Task: estimate the PW91 result for half-Heusler hafnium nickel stannide(110) (4.3 Å thick layer) (remark: doubtful: it includes the strain energy of another functional's geometry).
Answer: surface energy per unit area 1.81 J/m2

Q: What does PBEsol give for substitutional titanium on the aluminum site in rhombohedral AlGaSb2 [R3m] (substituted fraction x = 1/7)?
A: The lattice parameter along the a axis is 4.346 angstrom, the c is 21.30 angstrom, the avg. dopant–NN distance (4 neighbors) is 2.687 angstrom and the volume change per atom is 0.598 %.

Task: estimate the LDA result for C substituting for N (next to 2 Al and 2 In) in In2Ga2AlN5 [Imm2] (10% C) (remark: doubtful).
Answer: cell spin magnetic moment 0.002 μB and maximum local spin moment 0.001 μB

Task: estimate the PET-OMat-S (machine-learned potential) result for monoclinic GaIn3Sb4 [Cm] (remark: without LO-TO splitting).
Answer: highest-frequency Γ mode without LO–TO splitting 187 cm-1

Q: What does PBE give for a neutral Sc vacancy in Cu2ScGaO4 [P-3m1] (32-atom cell)?
A: The cell spin magnetic moment is 3 μB and the maximum local spin moment is 0.214 μB.

Task: estimate the PBEsol result for a neutral antimony antisite on the gallium site in CuAu-ordered GaInSb2 [P-4m2] (vs. pure elements, 32 atoms/cell).
Answer: ΔEf 1.44 eV

Task: estimate the PBE result for the (100) surface of LaSbTe [P4/nmm] (8.7 Å film) (remark: doubtful: it includes the strain energy of another functional's geometry).
Answer: surface energy per unit area 0.64 J/m2

Q: What does PBE give for substitutional lead on the aluminum site (next to 6 Al, 1 Cu and 4 Pt) in trigonal Al3CuPt [P-3m1] (substituted fraction x = 1/18)?
A: The lattice parameter along the a axis is 4.273 angstrom, the c is 10.26 angstrom, the avg. dopant–NN distance (11 neighbors) is 2.935 angstrom and the volume change per atom is 2.790 %.

Q: What does PBE give for substitutional manganese on the ruthenium site (next to 1 Ge, 6 Ru and 6 Si) in rhombohedral Ru4GeSi3 [R3] (12.5% Mn doping) (remark: doubtful: the cells may be in different spin or electronic states, so their differences needn't come from the stated change)?
A: The lattice parameter along the a axis is 6.709 angstrom, the c is 8.361 angstrom, the avg. dopant–NN distance (13 neighbors) is 2.703 angstrom and the volume change per atom is -0.395 %.

Task: estimate the PBEsol result for a neutral tellurium antisite on the mercury site in monoclinic HgCdMg2Te4 [Pm] (vs. pure elements, 32 atoms/cell).
Answer: ΔEf 1.70 eV

Task: estimate the PBE result for monoclinic Al5Ga(100) [C2/m] (18.1 Å thick layer) (remark: doubtful: it includes the strain energy of another functional's geometry).
Answer: surface energy per unit area 0.92 J/m2

Q: What does PBEsol give for a neutral titanium antisite on the silver site (next to 2 Ag, 3 Ge, 1 Si and 6 Ti) in orthorhombic Ti2Ag2SiGe [Pmn2_1] (24-site supercell)?
A: The mean density of states in a window of roughly ±0.4 eV centred on EF is 0.707 states/eV per atom.

Q: What does HSE06+D3(BJ) give for a sheet of SnSSe [P21/m] (1 layer)?
A: The theoretical smallest direct gap is 1.823 eV.

Task: estimate the PBEsol result for S substituting for N (next to 3 Mo and 3 W) in WMo3N4 [P-6m2] (6.25% S).
Answer: mean density of states in a window of roughly ±0.4 eV centred on EF 0.430 states/eV per atom

Q: What does AM05 give for a slab cut parallel to the (100) plane of vanadium(IV) oxide (around 9 angstroms thick, outermost oxygen swapped out for sulfur)?
A: The work function Φ is 5.65 eV.

Q: What does HSE06@PBE give for a neutral molybdenum antisite on the tungsten site (site 2 of 3) in monoclinic MoW3S2Se6 [Pm] (24-site supercell)?
A: The theoretical largest Eg near the Fermi energy is 1.230 eV and the theoretical energy gap between occupied and unoccupied states is 1.230 eV.